At the r²SCAN level, α′-Ag3In (110) (top layer a half-occupied layer of AgIn, then 2 Ag) shows a work function of 4.3 eV.
According to r²SCAN, Bi3In5S12 (10-1) [C2/m, monoclinic] (top layer S, then S and In) has an outer atoms move out from slab middle (S) of -0.13 Å.
At the HSE level, B9MgN (01-12) [R-3m, rhombohedral] (top layer Mg (out of MgN), then N (out of MgN) and B, from the bulk band edges) shows an ionization potential of 5.1 eV.
According to r2SCAN with HSE06 band edges, the Vac_Cd defect in BeCd2O3 [Cmc21, orthorhombic] (in the growth that favours it most) has a formation energy with Fermi level at valence band top (charge +4) of 2.39 eV, a formation energy with Fermi level at valence band top (charge +2) of 1.98 eV, a formation energy with Fermi level at valence band top (charge 0) of 3.67 eV, a formation energy with Fermi level at valence band top (charge -1) of 4.03 eV and a formation energy with Fermi level at valence band top (charge -2) of 5.38 eV.
At the r²SCAN level, Co2Ge2Sr (001) [I4/mmm, tetragonal] (top layer Ge, then 2 Co) shows a work function of 4.8 eV.
According to r2SCAN with HSE06 band edges, interstitial O in GeAt4O12 [P-1] has a unpaired electrons (charge +2) of 0.00, a unpaired electrons (charge +1) of 1, a unpaired electrons (charge 0) of 0.00 and a unpaired electrons (charge -2) of 0.00.
At the r²SCAN level, the Vac_Ga (q = 0) defect in Ga2La4O9 [P21/c, monoclinic] (site 4e at 0.28 0.69 0.87, Ga-rich) shows a defect formation energy of 7.7 eV.
At the r²SCAN level, CmPt2 (311) [Fd-3m, cubic] (top layer a half-occupied layer of Pt, then Cm) shows a moment within spheres of topmost atoms (Cm) of 6.86 μB.
At the r2SCAN+rVV10 with HSE06 band edges level, Al on Ga's site in Cu2GaAlTe4 [I-4] (in the growth that favours it most) shows a formation energy with Fermi level in mid gap of 0.00 eV.
According to r²SCAN, Ba2Nb6O21Te2 (20-1) [C2/m, monoclinic] (top layer a half-occupied layer of O, then 3 O) has a filled surface states above valence top of 0.12 eV and a tensile surface stress averaged over directions of 1.7 N/m.
At the DD-RSH-CAM level, interstitial H in IrV3O9 [C2/c] shows a transition level above valence band (+1/0) of 0.15 eV and a transition level below conduction band (+1/0) of 2.32 eV.
According to r²SCAN, BiO2 (100) [C2/c, monoclinic] (top layer a half-occupied layer of Bi, then O, from the bulk band edges) has an ionization potential of 5.7 eV.